Computed values

Q: What does DFT (r2SCAN) give for Zr8Co2Rh in C2/m?
A: The net spin moment is 0.0 μ_B/atom.

Q: What does DFT (r2SCAN) give for YNi3P2 in C2/m?
A: The volume-normalised absorption cross-section of a small spherical particle in water over 400–700 nm is 18 μm²/μm³ and the volume-normalised absorption cross-section of a small spherical particle in water over 700–1350 nm is 7.8 μm²/μm³.

Q: What does DFT (r2SCAN) give for Sr2ScNi9 in R-3m?
A: The number of electrons in occupied 3d states per Sc atom is 1.8, the centre of gravity of the occupied Sc 3d states with respect to the Fermi energy is -2.44 eV, the number of electrons in occupied 3d states per Ni atom is 8.9 and the centre of gravity of the occupied Ni 3d states with respect to the Fermi energy is -1.86 eV.

Q: What does r2SCAN+rVV10 give for Ba₂N₂Te in C2/m?
A: The net spin moment is 0.0 μ_B/atom.

Q: What does hybrid DFT (HSE06) give for CdPbTl₄O₈ in R3m?
A: The theoretical Eg is 0.2 eV.

Task: estimate the DFT (r2SCAN) result for Sc4Mg3Bi in C2/m.
Answer: mean Bader charge on scandium atoms 0.77 e, mean Bader charge on magnesium atoms -0.33 e and mean Bader charge on bismuth atoms -2.12 e

Task: estimate the DFT (r2SCAN) result for Ni₂MnMoP₄ in Pmm2.
Answer: number of electrons in occupied 3p states per P atom 3.6 and centre of gravity of the occupied P 3p states with respect to the Fermi energy -4.90 eV

Q: What does DFT (r2SCAN) give for NpSr₂NaO₆ in P2₁/c?
A: The hole eff. mass (6° from c) is 3.1 m_0, the hole effective mass along the b axis is 6.9 m_0 and the hole effective mass mh* at 6° from the (100) normal is 18 m_0.

Q: What does DFT (r2SCAN) give for ZnIr₅Mg₂Si₂ in P4/mbm?
A: The minimum Ir–Si interatomic distance is 2.33 Å, the minimum Ir–Zn interatomic distance is 2.61 Å and the minimum Mg–Si interatomic distance is 2.68 Å.

Q: What does DFT (r2SCAN) give for Mg4IrPdGe2 in P-6m2?
A: The unscreened Drude plasma energy is 4.63 eV, the minimum unscreened plasma energy over polarizations is 0.66 eV, the lowest volume plasmon energy Ep is 15.11 eV, the solar absorptivity of the opaque material is 46 %, the luminous transmittance T_lum for a 10 nm thin film is 30 % and the hyperbolic bandwidth is 0.41 eV.

Task: estimate the hybrid DFT (HSE06) result for GeVSe₃ in P1̄.
Answer: theoretical lowest direct bandgap 1.81 eV

Q: What does r2SCAN+rVV10 give for BaGeS₃ in P2₁/c?
A: The cell volume per atom is 25 Å3/atom.